First-principles data

When an adatom of W on free-standing monolayer WS2 (2H) under 4% biaxial tension is calculated with r²SCAN+rVV10 (remark: the adatom has sunk in, nearly as a split interstitial; the same atoms are lower as another defect; not checked against measurements), the formation energy when neutral (from bcc W) is 5.37 eV, the formation energy when neutral (W-rich) is 5.37 eV and the formation energy when neutral (S-rich) is 7.76 eV.

When Ti_S in free-standing monolayer 1T-HfS2 is calculated with r²SCAN+rVV10 (remark: depends on the cell's size; the same atoms are lower as another defect; not checked against measurements), the formation energy when neutral (from hcp Ti and α-S) is 4.79 eV.

We ran DFT-HSE06 on F_Te point defect in suspended monolayer GaTe (remark: not checked against measurements) and found that its formation energy when neutral (from F2 gas and solid Te) is -1.09 eV.

When Al_Sn in free-standing puckered monolayer SnS is calculated with rev-vdW-DF2 (remark: a lower bound, as the guest's own compounds aren't counted; not checked against measurements), the formation energy when neutral (Sn-rich, with Al from fcc Al) is -0.21 eV and the formation energy when neutral (S-rich, with Al from fcc Al) is -1.05 eV.

We ran r²SCAN+rVV10 on the Cl adatom adsorbed above the outer S atomic plane of free-standing monolayer Janus 2H-WSSe (remark: not checked against measurements) and found that its formation energy when neutral (from Cl2 gas) is 0.45 eV.